DFT results

Compound	System	Theory	Remark	Mean energy of the lowest Zr d majority-channel level in the conduction band above the VB edge [eV]	low-energy edge of the first majority-spin zirconium d level in the conduction band, referenced to the valence band top [eV]	top of the lowest spin-majority Zr d-derived band in the CB, measured from the VBM [eV]	Filling fraction of the lowest majority-spin Zr d level resonant with the conduction band [%]	Localisation on the Zr atom of the lowest majority-spin Zr d band in the conduction band [%]
Zr-doped GaAs (F-43m, 6.25% of Ga sites substituted, 1.4×10²¹ cm⁻³)	periodic dopants in charge state q = 0, undoped lattice parameters from r2SCAN, w/o SOC	r²SCAN	not checked against measurements	1.34	1.11	1.50	49	67